First-principles data

Hf2CI2 [P-3c1]; r2SCAN+rVV10; theoretical VBM–CBM gap: 0.0 eV
BaGe2O5 [Cmce, No. 64]; HSE06 hybrid DFT; theoretical VBM–CBM gap: 3.9 eV
ordered Mg0.5Zn0.5O [Pmc21, No. 26]; HSEsol; theoretical VBM–CBM gap: 3.8 eV; vs observed: Mg0.5Zn0.5O (alloy): band gap 4.5 eV (film)
PaOBr3 [C2/m]; r2SCAN+rVV10; theoretical VBM–CBM gap: 2.1 eV